DFT results

Substitutional As on the N site at the (10-10) IDB* in hexagonal Al1 N1 (P6₃mc, #186) (net charge 0 e) was studied in HSE06 on r2SCAN geometries (remark: not checked against measurements), where its E_seg at the site nearest the fault plane, negative for binding equals 0.131 eV and its E_seg at the most stable site near the fault, negative for binding equals -0.037 eV. Hf dopant at an Ti lattice site, cation-plane coherent TB on (111), in cubic N1 Ti1 (Fm-3m, #225) was studied in RPBE on r2SCAN geometries (remark: not checked against measurements), where its E_seg at the site nearest the fault plane, negative for binding equals -0.212 eV. the MnP-type RhSi(011) slab with one Mo-for-Si substitution 2.6 Å from its Si-terminated surface (unit cell with b < a < c) was studied in BEEF-vdW on rescaled rev-vdW-DF2 geometries (remark: the same calculation in rev-vdW-DF2 missed its lab check on pure metals; reference state: a whole plane shifted sideways, so it may depend on the slab's size), where its seg. energy (ref. like site at depth 4.2 Å, negative favors this site) equals -0.58 eV. Within DFT (r2SCAN), Pt_Ni at the (112) APB in cubic Al1 Ni1 (Pm-3m, #221) (fault vector 1/2[11-1]) (remark: not checked against measurements) is found to have an E_seg at the site nearest the fault plane, negative for binding of -0.338 eV. Te on Ru's site at the top of the slip by 1/3[1-100] on (0001) in Ru (P63/mmc) was studied in RPBE on r2SCAN geometries (remark: not checked against measurements; the reference site may not be converged), where its E_seg at the site nearest the fault plane, negative for binding equals -0.813 eV. Within DFT (r2SCAN), substitutional Sb solute on the N site at a coherent (111) twin boundary in cubic B1 N1 (F-43m, #216) (twinned by rotation, not reflection, net charge 0) (remark: not checked against measurements) is found to have an E_seg at the site nearest the fault plane, negative for binding of -0.305 eV and a change in fault energy per 1% of sites, estimated for a dilute random solid solution of -2.8 mJ/m². Within PBEsol on r2SCAN geometries, W substituting for Zr at the I2 intrinsic stacking fault on (0001) in hexagonal Zr (P6₃/mmc, #194) (remark: not checked against measurements; a lower structure may be missing) is found to have an E_seg at the site nearest the fault plane, negative for binding of -0.146 eV and an E_seg at the most stable site near the fault, negative for binding of -0.180 eV. Within HSE06 on r2SCAN geometries, interstitial Na at the prismatic stacking fault on (11-20) in GaN (P63mc) (with a shift of 1/2[1-101], charge +1) (remark: not checked against measurements) is found to have a segregation energy at the lowest-energy site in the fault (negative = bound) of -2.587 eV.